Computed values

Crystal, Symmetry, Theory, Density [g/cm³], Energy above competing phases [meV/atom], Cohesive energy [eV/atom], States at Fermi level [per eV per atom]
Re3PtB5, P3m1, PBE, 14.43, 174, 6.92, 0.49